DFT results

At the HSEsol level, FeNb2O6 (C2/m) shows a theoretical band gap of 2.84 eV. In the lab, FeNb2O6 (columbite, Pbcn) shows a band gap of 2.08 eV (Fe2+ to Nb5+ charge transfer).

According to LDA, InNiBi (F4̄3m) has a theoretical band gap of 0.00 eV.

According to HSE06, the (101̄0) surface of SrPd₂In (P6₃/mmc) (4.0 Å thick film) has a theoretical band gap of 0.00 eV.

At the r2SCAN level, a sheet of WSnS4 (Cm) (3 layers) shows a theoretical band gap of 0.00 eV.

According to PBEsol, the (110) surface of KVCl₆ (F4̄3m) (10.2 Å thick film) has a theoretical band gap of 0.88 eV.

According to HSE06, the (110) surface of Pd₈Si₂S (C2/m) (3.8 Å thick film) has a theoretical band gap of 0.00 eV.

According to HSE06, the (110) surface of Mg3Zn2Sn (P4/mmm) (4.7 Å film) has a theoretical band gap of 0.00 eV.

At the PBEsol+D3(BJ) level, Ba₃BiAsS₈ (P3m1) shows a theoretical band gap of 0.00 eV.

According to HSE06, a (11-20) film of SrAlSiH (about 8 Å thick, with Br for the outermost H) has a theoretical band gap of 1.13 eV.

According to HSE06, WRh₂ (Fmmm) has a theoretical band gap of 0.00 eV.

At the rev-vdW-DF2 level, the (101) surface of ZrPd₂Zn₂ (P4/mbm) (10.6 Å thick film) shows a theoretical band gap of 0.00 eV.

At the HSE06 level, the (101) surface of Ba3Y2O6 (I4/mmm) (4.3 Å film) shows a theoretical band gap of 3.49 eV.